Calculated properties

r2SCAN meta-GGA gives an O atom (bonded to 2 Ga and 1 Zn; 2.55 Å from the defect) at an O vacancy (charge +2; the missing O was bonded to 1 Ga and 2 Zn; nearest metals Zn at 2.3 Å, Ga at 2.3 Å, Ga at 3.0 Å, Zn at 3.2 Å and Ga at 3.8 Å) in low-density a-InGaZnO$_{4}$ (ρ = 5.53 g/cm³) (remark: such values missed their lab check; a learned potential made the glass; includes a lasting rearrangement of the glass; the sign means little, as η is near 1) a ¹⁷O quadrupolar coupling constant C_Q of 4.46 MHz and a quadrupolar asymmetry of 0.97.